DFT-PBEsol gives the neutral point defect V_Se in a sheet of In2S2Se (35-atom cell, chemical potentials of the pure elements) a ΔE_f of 1.41 eV.
DFT (LDA) gives the neutral point defect Ta_Zr in a sheet of TaZr2Se6 (supercell of 36 atoms) a mean density of states in a window of roughly ±0.4 eV centred on E_F of 0.411 states/eV per atom.
DFT-PBEsol gives orthorhombic Zn2SiO5 (space group Imm2) a calculated maximum bandgap in the neighbourhood of the Fermi energy of 2.237 eV and a calculated energy gap between occupied and unoccupied states of 2.237 eV.
DFT (LDA) predicts that the (001) orthorhombic NiCoSi surface (space group Pnma) (film thickness 14.0 Å) has a workfunction of 4.85 eV.
HSE03 gives the (001) orthorhombic TaTiB3 surface (space group Cmcm) (film thickness 7.7 Å) a mean density of states in a window of roughly ±0.2 eV centred on E_F of 0.320 states/eV per atom.
vdW-DF-cx predicts that orthorhombic La5Si2Te (space group Fmmm) has a mean density of states in a window of roughly ±0.4 eV centred on E_F of 1.181 states/eV per atom.
DFT-r2SCAN gives the neutral point defect V_Cu in tetragonal Ga3CuBa (space group I4mm) (supercell of 25 atoms) an average outward breathing displacement of the defect's nearest neighbours of 0.210 angstrom and a maximum atomic displacement in the host lattice of 0.474 angstrom.
r2SCAN+SOC gives the point defect Pt_Pd (4-fold site) in tetragonal Pd3MgCa2As4 (space group P-4m2) (substituted fraction x = 1/12) a mean density of states in a window of roughly ±0.4 eV centred on E_F of 0.347 states/eV per atom.
DFT-PBEsol gives the (010) monoclinic W2K2O7 surface (space group P2_1/c) (film thickness 13.7 Å) an E_surf of 0.17 J/m2.
DFT-r2SCAN predicts that Mn substituting for Co in CoSnF6 (space group R-3) (1 in 4) has a unit-cell edge length a of 5.194 angstrom, a c-axis lattice parameter of 13.95 angstrom, a mean distance between the dopant and its 6 nearest neighbours of 2.085 angstrom and a ΔV_atom/V_atom of 1.807 %.
MACE-MPA-0 (machine-learned potential) predicts that SrVCoP2 (space group I-4m2) has a C44 of 24.26 GPa, a Hill-averaged Poisson ratio of 0.304, a polycrystalline P-wave velocity of 4.826 km/s, an isotropic aggregate V_S of 2.561 km/s and an elastic-constant Debye temperature T_D of 325.3 K.
DFT-PBEsol gives the (10-10) surface of NiAgCu4 (space group P-3m1) (6.7 Å film) a spin polarisation of the electronic states near the Fermi level of -25.16 % and a largest on-site spin moment of 0.367 μB.